Computed values

[r²SCAN+rVV10 with HSE06 band edges] Ag(111) on paratellurite-type TeO2(100): n-type Schottky barrier height = 1.49 eV
[r²SCAN with HSE06 band edges] VPt3/diamond(001) Schottky contact (remark: this method failed its lab check): n-type Schottky barrier height = 4.31 eV, p-type Schottky barrier height = 0.98 eV
[DFT-HSE06] aluminum replacing germanium or silicon at the interface of NiSi0.5Ge0.5(10-1) on Si0.5Ge0.5(111), 1.88×10¹⁴/cm² (remark: a nearly equal site gives another shift; an idealized interface; the same calculation in r2SCAN failed its lab check): electron SBH = 0.51 eV, ΦBp = 0.41 eV
[r²SCAN+rVV10 with HSE06 band edges] Mo(110)/WS2 monolayer contact (remark: this method failed a lab check: a barrier's change between two contacts, against spectra): n-type Schottky barrier height = 0.744 eV, p-type Schottky barrier height = 1.322 eV
[r²SCAN with HSE06 band edges] PdSb/Ge(001) Schottky contact (remark: this method failed its lab check): n-type Schottky barrier height = 0.66 eV, p-type Schottky barrier height = -0.01 eV
[r²SCAN+rVV10 with HSE06 band edges] Ni(001) on Si3N4(0001) (β-silicon nitride structure): n-type Schottky barrier height = 4.05 eV
[r²SCAN+rVV10 with HSE06 band edges] cubic ScPd3(100)/hexagonal MnTe(10-12) contact (remark: this method failed a lab check: a barrier's change between two metals on one substrate): n-type Schottky barrier height = 0.58 eV, p-type Schottky barrier height = 0.49 eV
[r²SCAN with HSE06 band edges] TiIr on GaN(0001) (remark: this method failed its lab check): n-type Schottky barrier height = 0.82 eV, p-type Schottky barrier height = 2.33 eV
[r²SCAN with HSE06 band edges] Ni4B3 on Si(110) (remark: this method failed its lab check): n-type Schottky barrier height = 0.54 eV, p-type Schottky barrier height = 0.57 eV
[r²SCAN with HSE06 band edges] Cr3Si/β-Ga2O3(001) Schottky contact (remark: this method failed its lab check): n-type Schottky barrier height = 0.85 eV, p-type Schottky barrier height = 3.34 eV
[r²SCAN+rVV10 with HSE06 band edges] MoSi2(110)/MoTe2 monolayer contact (remark: this method failed a lab check: a barrier's change between two contacts, against spectra): n-type Schottky barrier height = 0.569 eV, p-type Schottky barrier height = 0.807 eV
[r²SCAN with HSE06 band edges] LaPt5/ZnO(0001) Schottky contact (remark: this method failed its lab check): n-type Schottky barrier height = -0.71 eV, p-type Schottky barrier height = 3.21 eV
[r²SCAN+rVV10 with HSE06 band edges] Fm-3m CoSi2(110) on Pnma GeSe(001) (remark: this method failed a lab check: a barrier's change between two metals on one substrate): n-type Schottky barrier height = 0.76 eV, p-type Schottky barrier height = 0.57 eV
[r²SCAN+rVV10 with HSE06 band edges] Pt(001) on BaO-ended cubic perovskite-type BaZrO3(001): n-type Schottky barrier height = 2.06 eV
[r²SCAN with HSE06 band edges] PtSn on AlN(0001) (remark: this method failed its lab check): n-type Schottky barrier height = 2.94 eV, p-type Schottky barrier height = 2.67 eV
[r²SCAN with HSE06 band edges] Re/BP(110) Schottky contact (remark: this method failed a lab check: a barrier's change between two contacts on one III–V crystal; this method failed a lab check: a barrier's change between two nitrides or other such compounds on Si or Ge): n-type Schottky barrier height = 1.17 eV, p-type Schottky barrier height = 0.77 eV
[DFT-HSE06] TiC contact, (111) face, on the (0001) face of 4H-SiC, with nitrogen on carbon sites at the interface, 3.05×10¹⁴/cm² (remark: the cell has a built-in field; a lone dopant may differ; an idealized interface; the same calculation in r2SCAN failed its lab check on Si and Ge): electron SBH = 1.29 eV, ΦBp = 1.85 eV
[DFT-r2SCAN] Si_Ge substitutional impurity at the NiGe(001)∥Ge(001) interface, 1.03×10¹⁴/cm² (remark: the Fermi level reaches a band edge; an idealized interface; this method failed its lab check): electron SBH = 0.38 eV, ΦBp = -0.03 eV
[r²SCAN with HSE06 band edges] RuSb/ZnO(0001) Schottky contact (remark: this method failed its lab check): n-type Schottky barrier height = -0.16 eV, p-type Schottky barrier height = 2.65 eV
[r²SCAN with HSE06 band edges] Nb/InP(001) Schottky contact (remark: this method failed a lab check: a barrier's change between two contacts on one III–V crystal; this method failed a lab check: a barrier's change between two nitrides or other such compounds on Si or Ge): n-type Schottky barrier height = 0.34 eV, p-type Schottky barrier height = 0.99 eV
[r²SCAN+rVV10 with HSE06 band edges] cubic Ir(110)/cubic RuSi(110) contact (remark: this method failed a lab check: a barrier's change between two metals on one substrate): n-type Schottky barrier height = 0.42 eV, p-type Schottky barrier height = 0.27 eV
[r²SCAN+rVV10 with HSE06 band edges] P63/mcm Nb5N6(10-10) on I41/a SrMoO4(001) (remark: this method failed a lab check: a barrier's change between two metals on one substrate): n-type Schottky barrier height = 0.71 eV, p-type Schottky barrier height = 4.47 eV
[r²SCAN+rVV10 with HSE06 band edges] cubic NdCd(110)/orthorhombic KAs(001) contact (remark: this method failed a lab check: a barrier's change between two metals on one substrate; 4f levels left out): n-type Schottky barrier height = 0.67 eV, p-type Schottky barrier height = 0.68 eV
[r²SCAN with HSE06 band edges] Lu3Si5/Si(111) Schottky contact, with Ge segregated at the interface (remark: this method failed its lab check): n-type Schottky barrier height = 0.14 eV, p-type Schottky barrier height = 0.98 eV
[r²SCAN with HSE06 band edges] TiH2/AlGaN2(0001) Schottky contact (remark: this method failed its lab check): n-type Schottky barrier height = 1.65 eV, p-type Schottky barrier height = 2.54 eV
[r²SCAN with HSE06 band edges] HfSi2/Si(001) Schottky contact, with Al segregated at the interface (remark: this method failed its lab check): n-type Schottky barrier height = 0.52 eV, p-type Schottky barrier height = 0.60 eV
[r²SCAN+rVV10 with HSE06 band edges] cubic NiAl(110)/monoclinic GaTe(20-1) contact (remark: this method failed a lab check: a barrier's change between two metals on one substrate): n-type Schottky barrier height = 0.76 eV, p-type Schottky barrier height = 0.89 eV
[r²SCAN with HSE06 band edges] MgRh/α-Ga2O3(11-20) Schottky contact (remark: this method failed its lab check): n-type Schottky barrier height = 2.05 eV, p-type Schottky barrier height = 2.57 eV
[r²SCAN+rVV10 with HSE06 band edges] P21/m TaSe3(001) on R3m MoS2(0001) (remark: this method failed a lab check: a barrier's change between two metals on one substrate): n-type Schottky barrier height = 1.16 eV, p-type Schottky barrier height = 0.25 eV
[r²SCAN with HSE06 band edges] α-FeSi2/Si(001) Schottky contact, with P segregated at the interface (remark: this method failed its lab check): n-type Schottky barrier height = 0.52 eV, p-type Schottky barrier height = 0.60 eV
[r²SCAN+rVV10 with HSE06 band edges] cubic TiC(100)/tetragonal Ag2BaGeS4(001) contact (remark: this method failed a lab check: a barrier's change between two metals on one substrate): n-type Schottky barrier height = 1.08 eV, p-type Schottky barrier height = 0.55 eV
[r²SCAN+rVV10 with HSE06 band edges] monolayer PtS2 on ZrSiTe (remark: this method failed a lab check: a barrier's change between two contacts, against spectra): n-type Schottky barrier height = 0.821 eV, p-type Schottky barrier height = 1.829 eV